| crystal | space group | system | method | remark | result |
|---|---|---|---|---|---|
| triclinic PdGaF6 | P-1 | (0 1 0)-oriented surface, 7.5 Å film | r²SCAN | - | surface energy 0.55 J/m2 |
| tetragonal Ti4CoAg3 | P4/mmm | - | r²SCAN | - | unit cell dimension a 2.914 Å; lattice constant c 15.26 Å; theoretical density 7.357 g/cc; average distance from each atom to its closest neighbor 2.770 Å; avg. distance from Ti to its 12 NNs 2.847 Å |
| SrLa4 | I4/mmm | - | HSE06 | - | D(E) averaged from about 0.2 eV below to about 0.2 eV above EF 1.101 states/eV per atom |
| orthorhombic Hf5Zn | Cmmm | (0 1 0)-oriented surface, 19.4 Å film | PBEsol | - | work function Φ 4.08 eV |
| monoclinic CaBi2O4 | C2/m | Mg substitutional on Bi, 1 in 8 | PBEsol | - | energy of substitution -0.85 eV |
| Cs2MoF5 | P4/mmm | neutral F vacancy (6-fold site), 32-atom cell, from the pure elements | PBEsol | - | E_form 3.04 eV |
| cubic ordered Nb3Al0.5Ga0.5 | Pm-3 | - | LDA | doubtful: it includes the strain energy of another functional's geometry | Nb3Al–Nb3Ga mixing energy (Pm-3n endmembers as reference) -3.614 meV/atom |
| Ga4AlPSb4 | Imm2 | (100) surface, 4.2 Å film | PBEsol | - | electron affinity 4.26 eV |
| orthorhombic Mg2Zn5Te7 | Imm2 | Cu substitutional on Zn (site 2 of 3), 1 in 10 | r²SCAN | - | energy of substitution 1.45 eV |
| monoclinic ordered Cr2Mo0.5W0.5S2Se4 | Cm | - | r²SCAN+rVV10 | doubtful: it includes the strain energy of another functional's geometry | heat of formation -0.63 eV per atom |
| CdInGaO4 | Cm | neutral O vacancy (next to 1 Cd, 1 Ga and 2 In), 28-atom cell, from the pure elements | LDA | doubtful: it includes the strain energy of another functional's geometry | E_form 3.57 eV |
| Cs3Au2I | P4/mmm | S substituting for I, 1 in 4 | rMS-RPBEl | doubtful: the moment doesn't fit the electron count, so bands are partly filled on this k-mesh | cell spin magnetic moment 0.886 μB; maximum local spin moment 0.429 μB |